| formula | space group | functional | average volume per atom [Å3/atom] |
|---|---|---|---|
| FeUBr6 | C2/m, no. 12 | r²SCAN+U+rVV10 | 30.7 |
| VNi2Pd | I4/mmm, no. 139 | r2SCAN | 12.1 |